Calculated properties

formula & case & theory & remark & result \\
\hline
amorphous phase of GeO2 & reaction Ge-O + HCl → Ge-Cl + H-O of one molecule with one Ge-O bond, in the product for a single 1.74 Å bond picked because its product lies low, with 4 O on the attacked Ge and 2 Ge on the leaving O at 136° to the bond & r²SCAN+rVV10 & a learned potential made the glass; the attacked bond doesn't fully break & QTAIM charge of the attacked Ge center 2.41 e; QTAIM charge of the leaving O atom -1.30 e; Bader charge q of the Cl from the incoming molecule -0.52 e; q_Bader(transferred H) 0.69 e \\
amorphous phase of GeSe & reaction Ge-Se + CH3OH → Ge-OCH3 + H-Se of one molecule with one Ge-Se bond, in the transition-state structure for one 2.36 Å bond of the attacked GeSe4 unit, selected for a low-energy TS, the leaving Se bridging 2 Ge at an angle of 97° & r²SCAN+rVV10 & a learned potential made the glass; a higher saddle may lie on the way & QTAIM charge of the attacked Ge center 1.26 e; QTAIM charge of the leaving Se atom -0.55 e; Bader charge q of the O from the incoming molecule -1.16 e; q_Bader(transferred H) 0.34 e \\